Calculated properties

We ran HSE06+D3 on YLuCl₂Br₄ in #5 ((001) in-plane biaxial strain of -0.75%) and found that its computed band gap is 5.34 eV.
We ran WC on ordered Mg₀.₂Zn₀.₄Hg₀.₄Te in #8 and found that its mean electron effective mass is 0.06 electron masses.
When ordered Y₃Sc₀.₅In₀.₅N₄ in #10 is calculated with r2SCAN, the mean electron effective mass is 0.28 electron masses.
When Nb₇Ge in #139 is calculated with AM05, the density of states within about 0.2 eV of the Fermi level is 1.093 states/eV per atom.
We ran HSE06+D3 on AlSbSe in P21/m and found that its computed band gap is 1.89 eV.
When NbRu5NiAl5 in I-4m2 is calculated with r2SCAN, the lattice constant a is 4.244 Å, the lattice constant c is 17.97 Å, the density is 8.125 g/cm³ and the mean distance to the nearest neighbour is 2.576 Å.
We ran r2SCAN-L on YFe₂Al₂ in #139 (AFM, alternating (110) planes) (remark: doubtful: it includes the strain energy of another functional's geometry) and found that its energy relative to the ferromagnetic start is -15.77 meV per Fe atom.
When TlNaCdS₂ in #13 is calculated with HSE06, the computed band gap is 2.30 eV.
When Ti₃TaSe₈ in #164 is calculated with MS-B86bl (remark: doubtful: it includes the strain energy of another functional's geometry), the formation energy is -1.00 eV per atom.
When Y₂MnS₄ in #36 (AFM, alternating (001) planes) is calculated with HSE06, the computed smallest direct gap is 1.788 eV and the largest spin moment on one atom is 4.461 μB.
We ran LDA on perfluoronaphthalene (C₁₀F₈) (remark: doubtful: it includes the strain energy of another functional's geometry) and found that its formation energy is -0.82 eV per atom.
We ran HSE06 on PuF₃ in #176 and found that its net magnetic moment is 1.25 μB per atom.
We ran PBEsol+DMFT on Fe₃Ni in #194 (pressure: 8 GPa) and found that its computed band gap is 0.00 eV.
We ran r2SCAN on LiAgAl₂Se₄ in #82 (keeping the LiAgGa₂Se₄ lattice) and found that its computed band gap is 2.58 eV.
We ran r2SCAN on alpha-cristobalite SiO₂ in #92 and found that its bulk modulus is 15 GPa. Measurements on it find a bulk modulus of 16.4 GPa (α-cristobalite, 298 K, adiabatic).
When Zn₂SbFe₃O₈ in #166 is calculated with PBEsol, the transverse speed of sound in a polycrystal is 3.090 km/s and the elastic Debye temperature is 463.4 K.